DFT results

| formula | space group | system | functional | remark | result | experiment |
|---|---|---|---|---|---|---|
| Al$_{2}$TeSe | - | bismuth at the selenium position in a sheet, sublattice concentration 1/12 | DFT-PBE | - | a-axis length 3.980 Å; thickness between the outermost atoms 5.222 Å; average nearest-neighbor distance at the 3-coordinate dopant site 2.748 Å; change in the in-plane area per atom 1.580 % | - |
| Li2CdZnP2 | R3m | (11-20) surface, 8.4 Å film | DFT-r2SCAN | doubtful: it includes the strain energy of another functional's geometry | surface energy σ 0.62 J m⁻² | - |
| manganese monosulfide | R$\bar{3}$m, no. 166 | neutral manganese self-interstitial, cell size N$_{atoms}$ = 28 | PBE+U | - | total magnetization of the cell 2.999 μ_B; maximum local spin moment 4.442 μ_B | - |
| titanium iridium silicide TiIrSi$_{2}$ | Pmn2$_{1}$, no. 31 | (1 0 0) surface plane, 7.8-Å-thick slab | DFT-r2SCAN | - | theoretical E$_{g}$ 0.00 eV | - |
| t-selenium | - | substitutional bromine, sublattice concentration 1/27 | PBE+D3(BJ) | - | substitution energy 0.47 eV | - |
| alpha-CsCl | Pm-3m | I substituting for Cl, 1 in 16 | DFT (LDA) | - | theoretical largest E$_{g}$ near the Fermi energy 4.761 eV; theoretical energy gap between occupied and unoccupied states 4.761 eV | undoped CsCl (CsCl type, Pm-3m): band gap = 8.3 eV (mostly low-temperature values) |
| BaScGeH | P$\bar{6}$m2, no. 187 | strontium at the barium position, sublattice concentration 1/8 | MACE-MPA-0 (machine-learned potential) | - | substitution energy -0.03 eV | - |
| rhombohedral gallium trifluoride | - | iron at the gallium position, sublattice concentration 1/8 | PBEsol+U | - | total magnetization of the cell 5 μ_B; maximum local spin moment 4.512 μ_B | - |
| Sn2Ge2TeS5 | P21 | - | optB88-vdW | doubtful: it includes the strain energy of another functional's geometry | E$_{mix}$ (ref. SnGeS$_{3}$ and SnGeTe$_{3}$, both P21/c) 23.87 meV/atom | - |
| GaSc$_{3}$B$_{2}$N$_{6}$ | Cm, no. 8 | - | DFT-PBEsol | - | m$_{h}$* (harmonic average over directions) 1.252 m0 | - |
| Li3PS4 | I-42m | (100) surface, 11.2 Å film | PET-OMat-S (machine-learned potential) | - | surface energy σ 0.44 J m⁻² | - |
| zirconium titanium carbide ZrTi$_{2}$C | P6$_{3}$/mmc, no. 194 | phosphorus at the carbon position, 25% P doping | DFT-PBEsol | - | a-axis length 3.085 Å; c 15.30 Å; average nearest-neighbor distance at the 6-coordinate dopant site 2.386 Å; relative change in volume per atom 4.072 % | - |